Computed values

Task: estimate the LDA result for a neutral indium vacancy (V$_{\mathrm{In}}$) (next to 4 N) in In$_{4}$N$_{2}$PAs [P3m1] (32 atoms/cell).
Answer: DOS near E$_{F}$ (about ±0.4 eV) 0.297 states/eV per atom